Computed values

PET-OMAD-S (machine-learned potential) predicts that Ir6Cu3MgZn2 (Cmm2, no. 35) has an average volume per atom of 13.6 Å^3/atom.
PET-OMat-S (machine-learned potential) predicts that chalcopyrite silver gallium telluride (remark: without LO-TO splitting) has a top zone-centre optical mode of 190 cm^-1.